Calculated properties

dimer-reconstructed Ge(100)-(2×1) surface with each dimer atom capped by one Br, etch step (*Ge)GeBr3 + F(g) → *Ge• + GeBr3F(g) (F• breaking the last Ge-Ge back bond; once the site has reacted with 2 Br2), 1.28 nm² cell by RPBE//r2SCAN+rVV10 (remark: r2SCAN+rVV10 missed its lab check on barriers; includes the strain of a crowded layer; other bonds change too; semilocal DFT tends to lower or remove radicals' barriers) → reverse barrier (from the adsorbed products) 6.07 eV, overall barrier (largest rise from any state to a later one, desorption included) 0.08 eV
SiO2(101) surface (α-cristobalite) bearing 4.9 OH/nm² as single silanols, reaction O-Mn(C5H5)* + N2H4 → O-Mn(NHNH2)* + CpH (co-reactant's ligand exchange; following O-H* + MnCp2 → O-Mn(C5H5)* + CpH; the grafted Mn is bonded to one O and one OH of the surface), 1.63 nm² cell by HSE06-D3(BJ)//r2SCAN+rVV10 (remark: r2SCAN+rVV10 missed its lab check on barriers; other bonds change too; the reference surface isn't in its lowest form) → reverse barrier (from the adsorbed products) 0.50 eV, overall barrier (largest rise from any state to a later one, desorption included) 1.45 eV
hydroxylated wurtzite ZnO(0001) with 5.6×10¹⁴ cm⁻² bridging OH groups, reaction O-SnMe3* + H2O → O-SnMe2(OH)* + CH4 (co-reactant's ligand exchange; following O-H* + SnMe4 → O-SnMe3* + CH4; the grafted Sn is bonded to one O of the surface), 1.08 nm² cell by r2SCAN+rVV10 (remark: this method missed its lab check on barriers; a higher saddle may lie on the way; the barrier may be largely the molecule's release from another site; the polar slab has an unscreened field; the saddle covers only a later part of the step; the saddle covers only part of the step) → reverse barrier (from the adsorbed products) 1.24 eV
vacant O site near the boundary between non-crystalline La2O3 and non-crystalline HfO2, 0.5 Å into the amorphous La2O3 from interface 1, total charge +2, reaction: among the atoms of H in the O vacancy + H on a nearby anion, a step that breaks La-O, La-O, La-O, La-O, La-H, Hf-O, Hf-H and O-H and forms La-H, La-O, La-O, La-O, La-H, La-H, O-H, Hf-O and Hf-H by HSE06 (remark: one path at one site in one model; a more direct path may be much lower; may include a change elsewhere in the stack; not checked against measurements) → reverse barrier 1.10 eV
GaN(10-10), with one NH2 on each top Ga and one H on each top N, reaction NH2* + HCOOH → O2CH* + NH3 (surface group's replacement), 0.99 nm² cell by HSE06-D3(BJ)//r2SCAN+rVV10 (remark: not checked against measurements; a barrierless path may exist; a higher saddle may lie on the way; the saddle covers only a later part of the step; the saddle covers only part of the step) → reverse barrier (from the adsorbed products) 0.67 eV
amorphous Si3N4 surface terminated with 4.3 NH2 and 4.3 NH per nm², etch step (*N)3Si(NH2) + HCl(g) → (*N)3SiCl + NH3(g) (HCl replacing NH2), at the Si that starts bonded to N at 1.72, N at 1.75, N at 1.77 and N at 1.77 Å, whose 1.72 Å bond breaks, 1.16 nm² cell by r2SCAN+rVV10 (remark: this method missed its lab check on barriers; a higher saddle may lie on the way; its edge-sharing tetrahedra may be unusually reactive; one patch of a glass that a learned potential made; one site of one small amorphous model; the saddle covers only a later part of the step; the saddle covers only part of the step; the surface is metastable, as it has a lower form) → reverse barrier (from the adsorbed products) 1.46 eV
O vacancy near the SiO2/Al0.25Ga0.75N interface, polar faces of Al0.25Ga0.75N, 5.9 Å into the amorphous SiO2 from interface 1, the metal face, (0001), of Al0.25Ga0.75N against SiO2, total charge 0, reaction: among the atoms of Si-Si + H2, a step that breaks H-H and forms Si-H and Si-H by HSE06 (remark: one path at one site in one model; a more direct path may be much lower; may include a change elsewhere in the stack; not checked against measurements) → reverse barrier 4.56 eV
amorphous Si2N2O with surface concentrations [NH2] = 1.7 nm⁻², [OH] = 3.4 nm⁻² and [NH] = 3.4 nm⁻², etch step (*NH)2(*O)Si(OH) + HF(g) + HF(g) → (*NH)2(*O)SiF + HF(g) + H2O(g) (HF replacing OH, with a second HF as the proton's relay), at the Si that starts bonded to O at 1.62, O at 1.66, N at 1.70 and N at 1.73 Å, whose 1.62 Å bond breaks, 1.18 nm² cell by r2SCAN+rVV10 (remark: this method missed its lab check on barriers; a higher saddle may lie on the way; its edge-sharing tetrahedra may be unusually reactive; one patch of a glass that a learned potential made; one site of one small amorphous model; the saddle covers only a later part of the step; the saddle covers only part of the step; the surface is metastable, as it has a lower form) → reverse barrier (from the adsorbed products) 0.94 eV
SiO2 on Si0.5Ge0.5(001) strained to Si, Si dangling bond (backed by two Si and one Ge, a centre of the Pb family) near the interface, 0.9 Å into the Si0.5Ge0.5 from interface 1, total charge 0, reaction: Si-H → bare Si + H in a nearby bond by HSE06 (remark: one path at one site in one model; more than one step, with one saddle converged; the products have a lower arrangement; this method missed its lab check) → reverse barrier 0.61 eV
As dangling bond with one As, one Ga and one In back-bond near the Al2O3/As-terminated In0.5Ga0.5As(001) interface, 1.4 Å into the In0.5Ga0.5As from interface 2, the lower As-terminated (001) face of In0.5Ga0.5As against Al2O3, total charge 0, reaction: As-H → H in one of that atom's back bonds by HSE06 (remark: one path at one site in one model; the bonds that change differ from those named; not checked against measurements) → reverse barrier 1.49 eV
an O dangling bond (backed by one Hf) near the interface of amorphous HfO2 on monolayer WSe2, 1.2 Å into the amorphous HfO2 from interface 1, total charge 0, reaction: O-H → bare O + H on a nearby anion by HSE06+D3(BJ) (remark: one path at one site in one model; the atom ends bonded to another, not bare; not checked against measurements) → reverse barrier 0.47 eV, reaction energy (final less initial state) 1.24 eV
bare α-Al2O3(0001), reaction BCl3 → BCl2* + Cl* (dissociative adsorption), 1.37 nm² cell by HSE06-D3(BJ)//r2SCAN+rVV10 (remark: r2SCAN+rVV10 missed its lab check on barriers; the product has a lower form) → reverse barrier 0.15 eV
otherwise H-covered Si(001)-2×1, reaction Ge2H5* + H* → GeH2* + GeH4(g) (elimination from an adsorbed fragment; the group's GeH3 leaves with the other site's H, and its Ge atom bonds to that site) at the two atoms of one dimer (Si-Ge2H5 and Si-H), 2.36 nm² cell by RPBE//r2SCAN+rVV10 (remark: not checked against measurements; a higher saddle may lie on the way; other bonds change too; the saddle covers only part of the step) → reverse barrier (from the adsorbed products) 1.00 eV
Si• dangling bond, back-bonded to O, O and Ge, near the SiO2/Ge(001) interface, 1.1 Å into the amorphous SiO2 from interface 2, total charge 0, reaction: Si• + HCl → Si-Cl + H by HSE06 (remark: one path at one site in one model; the products have a lower arrangement; not checked against measurements) → reverse barrier 0.19 eV, reaction energy (final less initial state) 0.08 eV
regular (non-defect) O atom near the HfO2-on-Si(001) interface, 0.1 Å into the amorphous HfO2 from interface 2, the lower (001) face of Si against HfO2, total charge +1, reaction: H in a bond of the channel → H on the interface's O by r2SCAN (remark: one path at one site in one model; an end point may not be fully relaxed; more than one step, with one saddle converged; the path dips below its end; not checked against measurements) → reverse barrier 0.97 eV